- Ru₆SiP₃ (#11): r2SCAN Ru–P nearest-neighbor distance 2.26 angstrom, Ru–Si nearest-neighbor distance 2.44 angstrom